Simulation summary

Ti3W3Al2C4 in No. 156 / DFT-PBEsol / bulk modulus: 214 GPa
AgCuIn2Bi2 in F222, (110) surface, 4.8 Å film / DFT-r2SCAN / mean nearest-neighbor separation: 2.696 Å / slab thickness between the outermost nuclei: 3.458 Å / shortest interatomic contact: 2.619 Å
Zr2BiO2 in I4/mmm / rMS-RPBEl (remark: doubtful: it includes the strain energy of another functional's geometry) / enthalpy of formation: -2.08 eV per atom
Ti3Ta2Al2C3 in No. 166, neutral Al-on-Ti antisite defect (Al(Ti)) (6-fold site), periodic cell with 40 atoms / DFT-r2SCAN / density of states within about 0.4 eV of the Fermi energy: 0.287 states/eV per atom
PtCu8 in No. 139, neutral Cu monovacancy (V(Cu)) (next to 10 Cu and 2 Pt), periodic cell with 27 atoms / DFT-PBEsol / density of states within about 0.4 eV of the Fermi energy: 0.337 states/eV per atom
CdHg3Se2S2 in No. 35 / AM05 (remark: doubtful: it includes the strain energy of another functional's geometry) / enthalpy of formation: -0.28 eV per atom
YNbN2O in Pmc21, (010) surface, 6.2 Å film / HISS / theoretical bandgap: 2.90 eV
ZrNi2Si2 in No. 139, Sn atom occupying a Ni lattice site (Sn(Ni)), 1/10 substitution / DFT-PBEsol / density of states within about 0.4 eV of the Fermi energy: 0.451 states/eV per atom
Ga3AlBAs5 in Cm / MACE-MPA-0 (machine-learned potential) / cell volume per atom: 21.6 A^3/atom
K4Au4Se7S in No. 44 / DD-PBE0 / theoretical bandgap: 1.76 eV
PdGa3 in No. 63 / PET-MAD-S 1.6 (machine-learned potential) / enthalpy of formation: -0.33 eV per atom
LaNbPO in No. 129 / DFT-r2SCAN / density of states within about 0.2 eV of the Fermi energy: 0.446 states/eV per atom